{"compound": "monoclinic Ti2MoGeSi5", "space_group": "C2", "method": "optB88-vdW", "formation energy [eV per atom]": -0.32}
{"compound": "monoclinic MgCdHg2Te4", "space_group": "Pm", "method": "PBEsol+D3(BJ)", "remark": "without LO-TO splitting", "highest zone-center phonon frequency [cm⁻¹]": 276}
{"compound": "orthorhombic SiC", "space_group": "Imm2", "system": "+1.5% biaxial strain in the (010) plane", "method": "DFT-PBEsol", "energy relative to the unstrained cell [meV/atom]": 6.726, "mean in-plane stress, positive in tension [GPa]": 6.733}
{"compound": "monoclinic AlInF4", "space_group": "C2/c", "method": "r2SCAN+rVV10", "volume [Å³ per atom]": 13.1}
{"compound": "monoclinic GaAl3N3Sb", "space_group": "Cm", "method": "r2SCAN+SOC", "volume [Å³ per atom]": 15.8}
{"compound": "Ta2Ge3", "space_group": "I4/mmm", "method": "DFT-r2SCAN", "formation energy [eV per atom]": -0.03}
{"compound": "rhombohedral Ga5B2As4Sb3", "space_group": "R3m", "method": "DFT-r2SCAN", "volume [Å³ per atom]": 22.5}
{"compound": "orthorhombic Ba2Mg2SeS3", "space_group": "Pmm2", "system": "+2% uniaxial strain along [001]", "method": "r2SCAN+D3(BJ)-ATM", "lowest optical phonon at the zone centre (negative if imaginary) [cm⁻¹]": 48.77, "mean electronic relative permittivity": 4.724, "long-wavelength refractive index (mean over directions)": 2.173}
{"compound": "Cu2ZnHfS4", "space_group": "I-42m", "method": "optB88-vdW", "remark": "without LO-TO splitting", "highest zone-center phonon frequency [cm⁻¹]": 363}
{"compound": "tetragonal MgHgPb2P4", "space_group": "I-4", "method": "HISS+SOC", "calculated band gap [eV]": 0.68}
{"compound": "monoclinic ZnGeAsSb", "space_group": "Cc", "method": "DFT-HSE06", "calculated smallest direct gap [eV]": 0.646, "hole mass (harmonic mean over directions) [m_e]": 0.085}
{"compound": "V3Hg", "space_group": "Pm-3n", "method": "DFT-PBEsol", "remark": "without LO-TO splitting", "highest zone-center phonon frequency [cm⁻¹]": 250}